[RPBE ΔSCF on r2SCAN+rVV10 geometries] adsorbate-free Cu (111) facet, surface Cu atom (bonded to 9 Cu, and to Al of the adsorbate; level with the adsorbate-free surface's top heavy atom; one of 2 alike) beside the adsorbed product of the step AlMe2(OiPr) → AlMe(OiPr)* + Me*, adsorption density 1.14 nm⁻² (remark: its lab check passed, but had no case like this; the product may have lower forms): Cu 2p3/2 core-level binding energy relative to EF (calibrated against one experimental peak) = 932.95 eV, binding energy offset of the copper 2p3/2 photoemission peak from the substrate's own peak = 0.14 eV